First-principles data

## Ti4PdPt3Sn4 (P-43m), on the lattice of Ti4PdPt3Ge4
GGA-PBEsol results
remark: doubtful
static dielectric constant: 23

## Sr₂RuNbO₆ (#123), biaxial ε∥ = -0.8%, (110) plane
SevenNet-0 (machine-learned potential) results
energy relative to the unstrained cell: 1.336 meV/atom
mean in-plane stress, positive in tension: -2.034 GPa

## GaAl2P3 (P3m1)
GGA-PBE results
volume: 21 Å³ per atom

## MgCdZn₆S₈ (#111)
SevenNet-0 (machine-learned potential) results
remark: without LO-TO splitting
highest zone-center phonon frequency: 335 cm⁻¹

## ZnSiN₂ (#160)
GGA-PBEsol results
elastic constant C13: 95.80 GPa
elastic constant C33: 369.1 GPa
elastic constant C44: 77.07 GPa
Poisson's ratio (Hill average): 0.285
longitudinal speed of sound in a polycrystal: 8.002 km/s
transverse speed of sound in a polycrystal: 4.388 km/s

## Ca₂FeMoBi₄ (#115), at 6 GPa
r²SCAN results
density of states within about 0.2 eV of the Fermi level: 0.453 states/eV per atom
spin polarisation near the Fermi level: -10.15 %
largest spin moment on one atom: 2.750 μB

## Pb4GeSeTe4 (R3m), +1.6% biaxial strain in the (0001) plane
GGA-PBEsol results
strain normal to the (0001) plane: -1.694 %

## Pb2SeTe (P21/m)
r²SCAN+rVV10 results
density: 8.161 g/cm³
mean distance to the nearest neighbour: 3.113 Å
lattice constant a: 8.931 Å
lattice constant b: 4.471 Å
lattice constant c: 13.41 Å
β of the conventional cell: 109.3 °

## chalcopyrite CuInSe2 (I-42d)
PBE0 results
calculated band gap: 1.1 eV
lab value: band gap 1.01 eV (tetragonal, direct)

## wurtzite SiGe (P63mc), -1.2% uniaxial strain along [11-20]
GGA-PBEsol results
lowest optical phonon at the zone centre (negative if imaginary): 69.25 cm⁻¹

## Ge₂BiGaTe₅ (#156)
revPBE results
remark: doubtful: it includes the strain energy of another functional's geometry
formation energy: -0.1 eV per atom

## La₂BiFeO₆ (#187)
MACE-MPA-0 (machine-learned potential) results
volume: 16 Å³ per atom

## ordered SnS₀.₅Se₀.₅ (#166), biaxial ε∥ = -1.5%, (11-20) plane
PET-OMat-S (machine-learned potential) results
remark: without LO-TO splitting
highest zone-center phonon frequency: 176 cm⁻¹

## ScZn₂Ge (#123)
SevenNet-0 (machine-learned potential) results
elastic constant C44: 18.12 GPa
Poisson's ratio (Hill average): 0.393
longitudinal speed of sound in a polycrystal: 4.425 km/s
transverse speed of sound in a polycrystal: 1.860 km/s
elastic Debye temperature: 243.9 K

## InVCSn (#156), at 1.5 GPa
GGA-PBE results
lattice constant a: 3.431 Å
lattice constant c: 7.637 Å
density: 6.325 g/cm³
mean distance to the nearest neighbour: 2.150 Å
shortest distance from Sn to its first shell of neighbours: 2.867 Å
longest distance from Sn to its first shell of neighbours: 2.872 Å

## GaIn3O6 (Pm), +3% uniaxial strain along [100], other dimensions held
GGA-PBEsol results
energy relative to the unstrained cell: 8.176 meV/atom
uniaxial stress, positive in tension: 7.225 GPa

## Ru₂CuNi (#47)
GGA-PBEsol results
volume: 12 Å³ per atom

## CdGe₄S₅ (#139)
PET-OMat-S (machine-learned potential) results
lowest optical phonon at the zone centre (negative if imaginary): -122.0 cm⁻¹

## Pb2Si6C7Ge (P3m1)
r²SCAN+rVV10 results
remark: doubtful: it includes the strain energy of another functional's geometry
formation energy: 0.4 eV per atom

## ScTaSiGe (#26)
SevenNet-l3i5 (machine-learned potential) results
volume: 17 Å³ per atom

## WMoGeSi₃ (#8), +3% strain applied along the [100] axis
MS2 results
density of states within about 0.2 eV of the Fermi level: 0.138 states/eV per atom

## VNiP2S6 (C2)
GGA-PBE results
remark: doubtful: it includes the strain energy of another functional's geometry
formation energy: -0.4 eV per atom

## Sr₂RuSnO₆ (#12)
GGA-PBE results
remark: doubtful: it includes the strain energy of another functional's geometry
formation energy: -1.9 eV per atom

## SnReS₄ (#156)
SevenNet-0 (machine-learned potential) results
remark: doubtful: it includes the strain energy of another functional's geometry
formation energy: -0.3 eV per atom

## Si3GeO8 (C2/m)
MACE-MPA-0+D3(BJ) (machine-learned potential) results
formation energy: -2.6 eV per atom

## K2TlSbBr6 (Fm-3m)
HSE06@PBE results
calculated band gap: 1.2 eV

## CoCu (P63/mmc), +0.8% uniaxial strain along [1-100]
GGA-PBEsol results
net magnetic moment: 0.8 μB per atom

## WMoS3Se (P3m1), -0.5% biaxial strain in the (0001) plane
HSE06@PBE results
calculated band gap: 1.2 eV

## ScRh6C2S2 (Pm), +3% biaxial strain in the (100) plane, other dimensions held
GGA-PBEsol results
mean distance to the nearest neighbour: 2.102 Å
shortest distance from Sc to its first shell of neighbours: 2.473 Å
longest distance from Sc to its first shell of neighbours: 2.556 Å

## Cd4Te3Se (P-43m), +1% biaxial strain in the (111) plane
HSE results
calculated smallest direct gap: 0.961 eV

## antiperovskite Ca₃NSb
GLLB-SC results
hole mass (harmonic mean over directions): 0.252 m_e

## In2SeS, sheet
PBEsol+D3(BJ) results
mean electron effective mass: 0.21 electron masses